## Cs2SnGeI4Br2 [Pmmm], 2 + 2 superlattice
PET-OMat-S (machine-learned potential) results
average volume per atom: 43.4 Å^3/atom

## BrClCsISn [Pmmm, no. 47], SL with (m, n) = (2, 2)
PBEsol results
calculated VBM–CBM gap: 1.25 eV